DFT results

a-Si3N4 surface bearing 4.3 NH2 groups and 4.3 NH groups per nm², reaction Co(CO)3(NO) → Co(CO)2(NO)* + CO, 10 Pa gas pressure, 1.16 nm² cell | transition-state theory on ωB97M-V//r2SCAN+rVV10 (remark: not checked against measurements; its edge-sharing tetrahedra may be unusually reactive; its electronic state is in doubt; one patch of a glass that a learned potential made; the slab has a lower form) | Arrhenius activation energy for product desorption into the gas phase at 250 °C: 0.14 eV | log10(k_des/s⁻¹) of the gaseous product at 250 °C: 12.5
the reaction Ir(CH2CHCHCH2)(Cp)* + O* → Ir(CH2CHCHCH2)* + cyclo[CH(O)CHCHCHCH]* on Ir(211) | rev-vdW-DF2 (remark: the barrier may be far too high, as the path may not begin at the reactant's lowest pose; DFT didn't follow the whole path) | Ir-C bond length in the transition state (breaking bond): 2.14 Å | transition-state C–O distance for the bond being formed: 3.90 Å | ν‡ (magnitude of the imaginary frequency, fixed slab): 109 1/cm | transition-state net Bader charge of the adsorbate: -1.04 e | zero-point vibrational energy correction to the forward reaction barrier: -0.16 eV
Mo (space group Im-3m), Nb on Mo's site at the 1/2⟨111⟩ edge dislocation, Burgers vector 1/2⟨111⟩, line along ⟨112⟩, glide plane (110), one defect per 7.7 Å of line | PBEsol (remark: the same calculation in r2SCAN missed its lab check in other metals) | defect–dislocation binding energy, positive for attraction: 0.30 eV
(101) surface of α-cristobalite SiO2 with a single-silanol density of 4.9 nm⁻², Hf atom (in Cl3GaHHfO2; bonded to O and 3 Cl, and to O of the surface) of the adsorbed product of the step Ga-O-H* + HfCl4 → Ga-O-HfCl3* + HCl (earlier: GaMe3 binds at O-H and loses Me as CH4, then H2O replaces the grafted group's Me with OH, releasing CH4 (twice)), adsorbed at a surface density of 0.61 × 10¹⁴ per cm² | HSE06 ΔSCF on r2SCAN+rVV10 geometries (remark: its lab check passed, but had no case like this; its calibration, in a metal, may not carry over; the product may have lower forms; less sure for a transition metal in a compound) | binding energy E_b of the hafnium 4f7/2 level with respect to the vacuum level of the surface without adsorbates (calibrated to one measured line): 22.64 eV
NaSn2As2 (space group R-3m), r2SCAN structure | PBEsol (remark: without dispersion, so weakly bound layers or chains may lie too far apart) | average Fermi velocity: 5.20 ×10⁵ m/s
bare monoclinic HfO2(-111), C atom (in CHO2; bonded to H and 2 O) of reacted HCOOH (split into CHO2 (on Hf) and H (on O)), coverage 0.76 per nm² | r2SCAN on r2SCAN+rVV10 geometries (remark: other products may be lower; less sure, as electrons probably drifted into a level that the hole pulls down) | Bader atomic charge q(C) in the core-hole final state, hole charge counted: 0.51 e | adsorbate Bader electron gain in the core-hole state (overstates charge transfer): 0.34
acid-base equilibrium [SbCl3(OH)]⁻ + H2O ⇌ H⁺ + [SbCl3(OH)2]²⁻ in water | r2SCAN-D4/SMD//B3LYP-D4 with 12 explicit outer waters (remark: the same calculation in ωB97M-V/SMD missed its lab check; the method's mean absolute error on like measurements is 2.6 log units; a species often fell apart among outer waters) | pK_a at 25 °C: 1.3
Ru(0001), with a quarter layer of O in hcp hollows (2×2), reaction Hf(NEtMe)4 → C12H31HfN4* + H* (by C-H scission, on the surface's metal atoms; Hf(NEtMe)4 = tetrakis(ethylmethylamido)hafnium), 1.01 nm² cell, gas at 10 Pa | transition-state theory on optB88-vdW//r2SCAN+rVV10 (remark: r2SCAN+rVV10 missed its lab check on sticking probabilities; crowded by its periodic images; with estimated vibrations) | Arrhenius activation energy at 250 °C, relative to the adsorbed state: 0.26 eV | log10 of the first-order rate constant for reaction of the adsorbed species, in s⁻¹, at 250 °C: 11.7 | log10 of the reverse rate constant in s⁻¹ at 250 °C: 12.7 | log10 of the fraction of impinging molecules that react at 250 °C: 0.0
zinc-blende AlAs, In-on-Al substitution (InAl), 1e20 neutral defects per cm³ at 300 K, in the relaxation time approximation | PBEsol (partly with r2SCAN force constants) + T-matrix and Boltzmann transport (remark: the same calculation in r2SCAN missed its lab check) | frequency below which phonons contribute 50% of κ_L: 2.3 THz | phonon mean free path at 50% cumulative thermal conductivity: 140 nm
amorphous InGaZnO4 cooled from the melt at 3 K/ps, Zn atom (with a share of the trapped electrons; neighbours O at 1.94, 2.06 and 2.15 Å; nearest metal Ga at 2.44 Å; 1.74 Å from the defect) at an O vacancy (charge 0; the missing O was bonded to 1 In, 1 Ga and 2 Zn; nearest metals Zn at 1.7 Å, Ga at 1.8 Å, Zn at 2.3 Å, In at 2.4 Å and Zn at 2.9 Å) | r²SCAN (remark: not checked against measurements; a learned potential made the glass; with the core hole its sign may differ) | initial-state zinc 1s core-electron binding energy minus its mean value in the film without defects: 0.96 eV | initial-state Zn 1s core-level binding energy shift relative to the same atom in the defect-free structure: 0.66 eV
CCHCHC* dissociation into CHCHC* and C* on Rh(111) | optB88-vdW//rev-vdW-DF2 (remark: the same calculation in rev-vdW-DF2 missed its lab check) | barrier height from the adsorbed reactant to the transition state: 1.56 eV
Co–Se pair (neutral atoms, isolated), most stable electronic state found, E = 0 for the dissociated atoms | scalar-relativistic Hartree-Fock (remark: not checked against measurements) | potential energy of interaction with the atoms 0.6 Å apart: 821.3 eV | potential energy of interaction with the atoms 0.7 Å apart: 480.3 eV | potential energy of interaction with the atoms 0.8 Å apart: 286.5 eV | potential energy of interaction with the atoms 0.9 Å apart: 173.0 eV | potential energy of interaction with the atoms 1 Å apart: 106.0 eV | potential energy of interaction with the atoms 1.1 Å apart: 66.33 eV